formula	symmetry	case	theory	substitution energy [eV]
MoSiC2	P63mc	P substituting for C (next to 3 Mo and 1 Si), 1 in 16	DFT (PBE)	-0.97